{"formula": "Ni/Cu(110) (single adatom, 1.5% biaxial tensile strain)", "xc": "RPBE", "remark": "not checked against measurements; the adatom is metastable, as it's lower once it enters or rearranges the surface", "minimum activation energy for surface diffusion by hopping [eV]": 0.300, "E_d (hopping, second easiest direction) [eV]": 1.392, "surface exchange barrier [eV]": 0.316}